Formula & Symmetry & Case & Functional & Remark & Result & experimental value \\
\hline
Heusler AlCu₂Zr & Fm3̄m & - & PBEsol & - & EPC constant λ 0.385; mean free path of electrons at 300 K 6.833 nm & - \\
rocksalt ScSe & Fm3̄m & - & PBEsol & doubtful & EPC constant λ 1.097; mean free path of electrons at 300 K 2.033 nm & - \\
AlAg & Pmmn & - & PBEsol & - & EPC constant λ 0.246; mean free path of electrons at 300 K 21.69 nm & - \\
LiPt₇ & Fm3̄m & - & PBEsol & doubtful & EPC constant λ 0.416 & - \\
K & Im3̄m & +1% uniaxial deformation along [110] & PBEsol & - & EPC constant λ 0.124; mean free path of electrons at 300 K 37.89 nm & unstrained K (Im-3m): electron–phonon coupling constant 0.13 (recommended thermodynamic lambda) \\
Ti & P6/mmm & +1% uniaxial deformation along [11̄00] & PBEsol & - & EPC constant λ 0.463; mean free path of electrons at 300 K 3.188 nm & unstrained Ti (hcp, P63/mmc): electron–phonon coupling constant 0.38 \\
rocksalt LaTe & - & external pressure of 4.5 GPa & PBEsol & doubtful & EPC constant λ 0.436 & - \\
V & Im3̄m & - & r2SCAN & doubtful & EPC constant λ 2.119; mean free path of electrons at 300 K 1.260 nm & electron–phonon coupling constant 0.6 (bcc) \\
hcp Y & P63/mmc & +1.5% biaxial strain in the (11-20) plane & r2SCAN & - & EPC constant λ 0.722; mean free path of electrons at 300 K 1.865 nm & unstrained Y (α, P63/mmc): electron–phonon coupling constant 0.3 \\
Ta & Im-3m & - & r2SCAN & - & EPC constant λ 1.018; mean free path of electrons at 300 K 3.364 nm & electron–phonon coupling constant 0.69 (empirical, from tunnelling, Tc and specific heat) \\
B2 TiRu & Pm-3m & at 1.5 GPa & PBEsol & - & EPC constant λ 0.139; mean free path of electrons at 300 K 34.43 nm & - \\
Mo & - & sheared by +4.5% between the [110] and [001] axes & PBEsol & - & EPC constant λ 0.434; mean free path of electrons at 300 K 12.54 nm & Mo (bcc, Im-3m): electron–phonon coupling constant 0.41 (by McMillan's formula, Coulomb pseudopotential taken as 0.13) \\
C15 Ni₂Lu & - & - & PBEsol & - & EPC constant λ 0.184; mean free path of electrons at 300 K 7.620 nm & - \\
CrB-type NbB & Cmcm & +1% uniaxial deformation along [010] & r2SCAN & - & EPC constant λ 0.260; mean free path of electrons at 300 K 15.48 nm & - \\
Ta2NbCN2 & P-6m2 & - & PBEsol & doubtful & EPC constant λ 0.291 & - \\
rocksalt YSe & Fm3̄m & - & PBEsol & doubtful & EPC constant λ 0.778 & - \\
fcc Na & - & - & PBEsol & - & EPC constant λ 0.167; mean free path of electrons at 300 K 41.14 nm & Na (Im-3m): electron–phonon coupling constant 0.16 (empirical, from tunnelling, Tc and specific heat) \\
L12 Al₃Sc & - & - & PBEsol & doubtful & EPC constant λ 0.193 & - \\
B1 HfN & - & external pressure of 5 GPa & PBEsol & - & EPC constant λ 0.696; mean free path of electrons at 300 K 6.433 nm & - \\
CrB-type NiB & - & external pressure of 6 GPa & PBEsol & - & EPC constant λ 0.219; mean free path of electrons at 300 K 12.36 nm & - \\
hexagonal VB₂ & - & sheared by +2.25% between the [0001] and [112̄0] axes & PBEsol & - & EPC constant λ 0.309; mean free path of electrons at 300 K 9.772 nm & - \\
AlMoC2 & P-6m2 & - & PBEsol & doubtful & EPC constant λ 0.361 & - \\
SbAl & Pmmn & - & PBEsol & - & EPC constant λ 1.259; mean free path of electrons at 300 K 3.643 nm & - \\
Pd & - & - & r2SCAN & - & EPC constant λ 0.394; mean free path of electrons at 300 K 7.827 nm & - \\